Calculated properties

3C-SiC (F-43m, cubic), substitutional Co impurity at the Si site, zero net charge, N↑ − N↓ = 1; PBEsol (partly with r2SCAN force constants) + T-matrix (remark: not checked against measurements; leaves out scattering by the defect's spin or reorientation; rough, as its spin state depends on the k-points; rough, as an atom is too loosely held to be harmonic); frequency of the lowest phonon-scattering resonance, sharp or broad, determined from scattering phase shifts 0.22 THz
α-Al2O3 (R-3c), As on O's site, charge -1; HSE06 (partly with r2SCAN force constants) + T-matrix (remark: not checked against measurements; the defect's scattering is probably a little low; a charged defect's resonance can depend on the cell's size); frequency of the lowest phonon-scattering resonance, sharp or broad, determined from scattering phase shifts 3.4 THz